DFT results

formula & system & functional & remark & ⁶⁷Zn quadrupolar coupling constant C_Q [MHz] \\
\hline
a-InGaZnO4 (low density, 4.75 g/cc) & Zn atom (bonded to 4 O; 3.92 Å from the defect) at an O vacancy holding one H (charge +1; as H on metal; the missing O was bonded to 1 In and 2 Ga; nearest metals In at 2.0 Å, Ga at 2.7 Å, Ga at 2.9 Å, Zn at 3.2 Å and Zn at 3.3 Å) & LAK on r2SCAN geometries & such values missed their lab check; a learned potential made the glass; includes a lasting rearrangement of the glass & 25.6 \\